At the TM level, ScInAuAl (Pmmm) (remark: doubtful) shows a mean Fermi velocity of 6.861 10⁵ m/s.
According to DFT (r2SCAN), LiNbRhGa (F-43m) has a density of 7.966 g/cm³, a mean distance to the nearest neighbour of 2.642 Å, a lattice constant a of 6.102 Å and a mean distance from the Ga site to its 8 nearest neighbours of 2.642 Å.
At the DFT (r2SCAN) level, ScIrPtSn (I-4m2) shows a computed band gap of 0.00 eV.
According to PET-OMat-S (machine-learned potential), CdHfSb (P4/nmm) has a lowest optical phonon at the zone centre (negative if imaginary) of 65.27 cm⁻¹.
At the DFT (PBEsol) level, SnZnS$_2$ (P3m1) (remark: without LO-TO splitting) shows a top optical phonon of 320 cm⁻¹.
At the BLYP level, BaAg5 (F-43m) shows a lowest optical phonon at the zone centre (negative if imaginary) of 42.92 cm⁻¹.
According to hybrid DFT (HSE06), PdCu$_4$Sb (F-43m) has a lowest optical phonon at the zone centre (negative if imaginary) of 36.17 cm⁻¹.
At the HSEsol level, Hf$_2$Zr$_4$Ni$_5$Ru (I4mm) shows a computed band gap of 0.00 eV.
According to hybrid DFT (HSE06), Sc$_2$AsSe (P6$_3$/mmc) (remark: doubtful: it includes the strain energy of another functional's geometry) has an energy of formation of -1.75 eV per atom.
According to DFT (PBEsol), EuZn$_2$GaSi (I4mm) has an energy of formation of -0.47 eV per atom.
At the DFT-LDA level, K2Ag2TiS4 (C222) (remark: without LO-TO splitting) shows a top optical phonon of 421 cm⁻¹.
At the hybrid DFT (HSE06) level, AgBiOTe (P4/nmm) shows a computed smallest direct gap of 0.939 eV.
According to DFT (PBEsol), Cs$_2$YSbTe$_4$ (P2/m) has an energy of formation of -0.96 eV per atom.
According to DFT-LDA, La$_4$SiGeS$_2$ (I-4m2) has a computed band gap of 0.00 eV.
According to MN15-L, hexagonal close-packed rhodium (remark: doubtful) has a mean Fermi velocity of 3.889 10⁵ m/s.
At the GFN1-xTB (tight binding) level, AlB$_4$N$_5$ (R3m) shows a volume of 6.9 Å³ per atom.
According to hybrid DFT (HSE06), CuPd2In (Fm-3m) has a density of states within about 0.2 eV of the Fermi level of 0.328 states/eV per atom and a mean Fermi velocity of 9.962 10⁵ m/s.
According to PET-OMat-S (machine-learned potential), Cs₂MgSiTe₄ (#121) has a lowest optical phonon at the zone centre (negative if imaginary) of 32.93 cm⁻¹.
At the DFT (PBEsol) level, YCuSSe (Cmm2) shows an energy of formation of -1.27 eV per atom.
At the PET-OMAD-S (machine-learned potential) level, ScAgO$_2$ (P6$_3$/mmc) (-0.5% biaxial strain in the (0001) plane) shows a mean lattice thermal conductivity at 300 K of 17.02 W/(m K), a lattice thermal conductivity across the c axis at 300 K of 15.85 W/(m K), a lattice thermal conductivity along the c axis at 300 K of 19.38 W/(m K) and a mean lattice thermal conductivity at 300 K with a single isotope of each element of 17.07 W/(m K).
According to DFT (r2SCAN), CuZn2Al6 (P-62m) has a density of 4.359 g/cm³, a mean distance to the nearest neighbour of 2.587 Å, a lattice constant a of 7.197 Å, a lattice constant c of 3.025 Å and a mean distance from the Cu site to its 9 nearest neighbours of 2.567 Å.
At the M06-HF level, CdAs$_2$ (cadmium diarsenide) (I4$_1$22) (-2.4% uniaxial strain along [110], other dimensions held) shows a computed smallest direct gap of 5.388 eV.
At the DFT (r2SCAN) level, Ag$_2$In$_2$Se$_3$S (Pm) shows a density of states within about 0.2 eV of the Fermi level of 0.040 states/eV per atom.
At the M05 level, GaAl$_2$BN$_4$ (I-4) shows a computed smallest direct gap of 5.180 eV.